Task: estimate the HSE06 (on a learned potential's structures, which DFT didn't relax again where its forces were small, with any size correction from that potential's own relaxations, and in HSE06's lattice) result for KGeTaO$_{5}$ [C2/c, No. 15].
Answer: HSE06 migration barrier of interstitial Cu along the lowest-energy path 0.728 eV

Task: estimate the HSE06 (on a learned potential's structures, which DFT didn't relax again where its forces were small, with any size correction from that potential's own relaxations, and in HSE06's lattice) result for ordered Ga$_{0.75}$Al$_{0.25}$N [Pm, No. 6].
Answer: HSE06 migration barrier of interstitial Cu along the lowest-energy path 0.742 eV

Task: estimate the HSE06 (on a learned potential's structures, which DFT didn't relax again where its forces were small, with any size correction from that potential's own relaxations, and in HSE06's lattice) result for RbCr$_{3}$O$_{8}$ [C2/m, No. 12].
Answer: HSE06 migration barrier of interstitial Cu along the lowest-energy path 0.428 eV

Task: estimate the HSE06 (on a learned potential's structures, which DFT didn't relax again where its forces were small, with any size correction from that potential's own relaxations, and in HSE06's lattice) result for LiCr3O8 [C2/m] (ion: Cu, by: interstitial, directions: 1).
Answer: HSE06 migration barrier of interstitial Cu along the lowest-energy path 0.871 eV

Q: What does HSE06 (on a learned potential's structures, which DFT didn't relax again where its forces were small, with any size correction from that potential's own relaxations, and in HSE06's lattice) give for Y2VO5 [Pnma] (ion: Cu, by: interstitial, directions: 1)?
A: The HSE06 migration barrier of interstitial Cu along the lowest-energy path is 0.098 eV.

Task: estimate the a search for hops corrected in HSE06 (with a learned potential, which alone relaxed some or all structures) result for brownmillerite-type dicalcium aluminate (remark: here with no correction for the supercell's size).
Answer: HSE06 migration barrier of interstitial Cu along the lowest-energy path 0.458 eV

Q: What does HSE06 (on a learned potential's structures, which DFT didn't relax again where its forces were small, with any size correction from that potential's own relaxations, and in HSE06's lattice) give for lead metaniobate [C2/c, No. 15] (ion: Cu, by: interstitial, directions: 1)?
A: The HSE06 migration barrier of interstitial Cu along the lowest-energy path is 0.724 eV.

Task: estimate the HSE06 (on a learned potential's structures, which DFT didn't relax again where its forces were small, with any size correction from that potential's own relaxations, and in HSE06's lattice) result for β-bismuth niobate.
Answer: HSE06 migration barrier of interstitial Cu along the lowest-energy path 0.449 eV

Q: What does a search for hops corrected in HSE06 (with a learned potential, which alone relaxed some or all structures) give for CaGeN [P4/nmm, No. 129]?
A: The HSE06 migration barrier of interstitial Cu along the lowest-energy path is 1.412 eV.

Task: estimate the a search for hops corrected in HSE06 (with a learned potential, which alone relaxed some or all structures) result for fergusonite lanthanum niobate [C2/c, No. 15] (ion: Cu, by: interstitial, directions: 1) (remark: here with no correction for the supercell's size).
Answer: HSE06 migration barrier of interstitial Cu along the lowest-energy path 0.532 eV

Q: What does HSE06 (on a learned potential's structures, which DFT didn't relax again where its forces were small, with any size correction from that potential's own relaxations, and in HSE06's lattice) give for Mg2InTaO6 [R3] (remark: here with no correction for the supercell's size)?
A: The HSE06 migration barrier of interstitial Cu along the lowest-energy path is 1.545 eV.

Task: estimate the a search for hops corrected in HSE06 (with a learned potential, which alone relaxed some or all structures) result for Ca$_{2}$ZnN$_{2}$ [I4/mmm, No. 139] (ion: Cu, by: interstitial, directions: 1) (remark: here with no correction for the supercell's size).
Answer: HSE06 migration barrier of interstitial Cu along the lowest-energy path 1.086 eV

Task: estimate the a search for hops corrected in HSE06 (with a learned potential, which alone relaxed some or all structures) result for ilmenite-type manganese titanate.
Answer: HSE06 migration barrier of interstitial Cu along the lowest-energy path 1.133 eV

Task: estimate the HSE06 (on a learned potential's structures, which DFT didn't relax again where its forces were small, with any size correction from that potential's own relaxations, and in HSE06's lattice) result for zircon-type gadolinium vanadate.
Answer: HSE06 migration barrier of interstitial Cu along the lowest-energy path 0.087 eV

Task: estimate the HSE06 (on a learned potential's structures, which DFT didn't relax again where its forces were small, with any size correction from that potential's own relaxations, and in HSE06's lattice) result for yttrium chromite [Pnma, No. 62].
Answer: HSE06 migration barrier of interstitial Cu along the lowest-energy path 0.487 eV

Q: What does HSE06 (on a learned potential's structures, which DFT didn't relax again where its forces were small, with any size correction from that potential's own relaxations, and in HSE06's lattice) give for ordered Ga$_{0.5}$Al$_{0.5}$N [Pna2$_{1}$, No. 33] (ion: Cu, by: interstitial, directions: 1)?
A: The HSE06 migration barrier of interstitial Cu along the lowest-energy path is 0.656 eV.